Computed values

formula & space group & functional & result \\
\hline
double perovskite TaLa$_2$LiO$_6$ & - & DFT-r2SCAN & average QTAIM charge of Li 0.91 e; average QTAIM charge of La 2.16 e; average QTAIM charge of Ta 2.94 e; average QTAIM charge of O -1.36 e \\
Ba$_4$B$_2$ON$_4$ & Cmce & DFT-HSE06 & calculated lowest direct bandgap 4.21 eV; calculated band gap with SOC 4.00 eV \\
C11H13ClN2O2 & P21 & r2SCAN+rVV10 & C 2p orbital occupancy per atom 2.7; occupied C 2p band center relative to the valence band maximum -5.13 eV; H 1s orbital occupancy per atom 0.6; occupied H 1s band center relative to the valence band maximum -6.55 eV; O 2p orbital occupancy per atom 4.6; occupied O 2p band center relative to the valence band maximum -4.66 eV \\
K$_2$Rb$_3$IO$_6$ & C2/m & r2SCAN shifted to the HSE06 gap & direct absorption onset at α = 1 μm⁻¹ 4.29 eV; calculated absorption edge offset above E$_g$ 0.84 eV; direct absorption onset at α = 10 μm⁻¹ 5.12 eV; linear absorption coefficient (direct transitions, 589 nm) 0.00 per μm; ideal solar cell efficiency η (thickness L = 0.5 μm, direct absorption) 0.0 % \\
MnCeRbO$_4$ & Imma & r2SCAN+U & cell volume per atom 16.0 Å3/atom \\
CaPt2InGe & P4/nmm & DFT-r2SCAN & Ge 4s orbital occupancy per atom 1.5; mean energy of the filled germanium 4s states measured from the Fermi level -9.44 eV; Ge 4p orbital occupancy per atom 3.1; mean energy of the filled germanium 4p states measured from the Fermi level -4.08 eV \\
In$_4$ZnTi$_5$ & P4/mmm & DFT-r2SCAN & average QTAIM charge of Ti 0.90 e; average QTAIM charge of Zn -1.12 e; average QTAIM charge of In -0.85 e \\
In$_4$Pd$_2$Y$_3$ & P-6 & DFT-r2SCAN & In 5p orbital occupancy per atom 2.2; mean energy of the filled indium 5p states measured from the Fermi level -2.52 eV \\